Calculated properties

When Y2La2ON3 (Pm, No. 6) is calculated with PBEsol+SOC, the density of states within about 0.2 eV of the Fermi level is 0.182 states/eV per atom.